DFT results

r2SCAN+D3(BJ) predicts that a sheet of Zr₂NbTe₆ (C2/m) (1-layer) has an average distance from each atom to its closest neighbor of 2.856 Å, a separation of the outermost nuclei along the surface normal of 3.642 Å, a length of lattice vector a of 3.876 Å and a unit-cell parameter b of 20.13 Å.
LDA gives Zr2Nb2Pd (I4/mmm) a density of states N(E) averaged over approximately EF ± 0.4 eV of 0.923 states/eV per atom.
LDA gives TiRuFeGe (F-43m) (remark: doubtful: the gap is so narrow that the bands may be crossed or inverted) a theoretical bandgap of 0.0 eV.
PBEsol gives the (010) surface of In4GaTe3Se2 (R3m) (8.4 Å film) a density of states N(E) averaged over approximately EF ± 0.2 eV of 0.281 states/eV per atom.
r2SCAN+D4 predicts that a neutral vacant silver site (Va_Ag) in Ca₂AgIn₈ (P4/mmm) (44-atom supercell, referenced to the pure elements) has a ΔEf of 0.3 eV.
OFR2 gives ScRuNiZn (F-43m) a density of states N(E) averaged over approximately EF ± 0.2 eV of 0.675 states/eV per atom and an average Fermi velocity of 4.049 10⁵ m/s.
r2SCAN+rVV10 gives Ag substituting for Ta (13-fold site) in Ta2Se (P4/nmm) (1 in 16) a density of states N(E) averaged over approximately EF ± 0.4 eV of 0.438 states/eV per atom.
LDA gives a tellurium atom occupying an arsenic lattice site (Te_As) in chalcopyrite CdSnAs₂ (substituted fraction x = 1/20) (remark: doubtful: it includes the strain energy of another functional's geometry) an energy of substitution of 0.1 eV.
TASK gives a neutral vacant chlorine site (Va_Cl) in a sheet of CuC₄N₂H₄Cl₂ (simulation box of 26 atoms) a net spin magnetic moment per cell of 1 μB and a largest single-site spin moment (m_max) of 0.353 μB.
HISS+SOC predicts that a (0 0 1)-oriented surface of SrSnF₆ (Fm3̄m) (8.7 Å slab) has a valence band maximum below the vacuum level of 11.8 eV.
r2SCAN+D3(BJ) predicts that a neutral vacant tantalum site (Va_Ta) in TaSnS₂Se₂ (P3̄m1) (simulation box of 24 atoms) has a density of states N(E) averaged over approximately EF ± 0.4 eV of 0.256 states/eV per atom.
r2SCAN+SOC gives a phosphorus atom occupying a sulfur lattice site (P_S) in Y₄SeS₂ (R3̄m) (substituted fraction x = 1/8) a density of states N(E) averaged over approximately EF ± 0.4 eV of 0.540 states/eV per atom.
WC gives a neutral Ag vacancy (5-fold site) in SrAg4 (I4/mmm) (25-atom cell) a density of states N(E) averaged over approximately EF ± 0.4 eV of 0.348 states/eV per atom.
PBEsol predicts that a (101̄0)-oriented surface of Ca₃MnGa₃Ge₂ (P6̄2m) (6.0 Å slab) has a work function Φ of 3.3 eV.
PBEsol predicts that Ba2Cu2Cd2S5 (C2/m) (remark: without LO-TO splitting) has an ω_max(Γ) of 298 cm^-1.
PBEsol+DMFT predicts that a (1 0 0)-oriented surface of CaMnSb₂ (P4/nmm) (10.7 Å slab) (remark: not the ground state) has a theoretical bandgap of 0.0 eV.
HSE06 predicts that Ti₂GeN (R3̄m) has a density of states N(E) averaged over approximately EF ± 0.2 eV of 0.444 states/eV per atom and an average Fermi velocity of 5.566 10⁵ m/s.
LDA gives an arsenic atom occupying a sulfur lattice site (As_S) in ZrSn₂S₆ (P3̄1m) (substituted fraction x = 1/18) a net spin magnetic moment per cell of 0.946 μB and a largest single-site spin moment (m_max) of 0.584 μB.
LDA gives a silicon atom occupying an aluminum lattice site (Si_Al) in low-cristobalite AlPO₄ (C222₁) (substituted fraction x = 1/4) (remark: doubtful: it includes the strain energy of another functional's geometry) an energy of substitution of 4.9 eV.
revTPSS gives Ta6NbWC8 (Immm) a density of states N(E) averaged over approximately EF ± 0.4 eV of 0.333 states/eV per atom.
PBEsol gives neutral antisite phosphorus on the tellurium sublattice (P_Te) in UPTe (I4/mmm) (simulation box of 30 atoms) an average displacement of first-nearest-neighbor atoms away from the defect site of -0.016 Å and a largest atomic shift in the host crystal of 0.123 Å.
WC gives a phosphorus atom occupying a boron lattice site (P_B) in Ni₃Zn₂B (C2/m) (substituted fraction x = 1/6) a density of states N(E) averaged over approximately EF ± 0.4 eV of 0.417 states/eV per atom.
r2SCAN gives a sulfur atom occupying an oxygen lattice site (S_O) in double perovskite Ba₂YbNbO₆ (substituted fraction x = 1/18) a mean distance between the dopant and its 2 nearest neighbours of 2.493 Å and a volume change per atom of 3.800 %.
PBEsol gives a (0 0 1)-oriented surface of FeSbTe (P2₁/c) (11.7 Å slab) (remark: doubtful: the cells may be in different spin or electronic states, so their differences needn't come from the stated change) a surface energy per unit area of 1.0 J m⁻².
PBEsol predicts that neutral interstitial hydrogen (Hᵢ) in CsH₄AlO₂F₄ (C2/c) (24-atom supercell, referenced to the pure elements) has a ΔEf of 2.5 eV.
r2SCAN predicts that SrAg₃Se₃ (R3̄) has a length of lattice vector a of 7.539 Å and a cell length c of 21.92 Å.
PET-MAD-S 1.6 (machine-learned potential) predicts that neutral interstitial antimony (Sbᵢ) in Ga₅AlAs₂Sb₄ (Pm) (24-atom supercell, referenced to the pure elements) has a ΔEf of 3.5 eV.
HISS predicts that TlCuMnSe₂ (I4̄m2) (remark: not the ground state) has a theoretical max. energy gap near EF of 1.722 eV, a theoretical occupied-unoccupied gap of 1.722 eV and a largest single-site spin moment (m_max) of 4.540 μB.
r2SCAN predicts that a neutral vacant selenium site (Va_Se) (site 2 of 4) in HfZr₂TaSe₈ (C2/m) (24-atom supercell, referenced to the pure elements) (remark: doubtful: it includes the strain energy of another functional's geometry) has a ΔEf of 3.6 eV.
PBEsol gives a (1 0 0)-oriented surface of Ca₆AuAg (I4/mmm) (10.4 Å slab) a work function Φ of 2.9 eV.
r2SCAN predicts that Mo₃Ag (Cmmm) has a formation energy per atom of 0.3 eV atom⁻¹.
LDA predicts that a (0 1 0)-oriented surface of In₅As₂Sb₃ (Cm) (9.0 Å slab) has a valence band maximum below the vacuum level of 4.9 eV.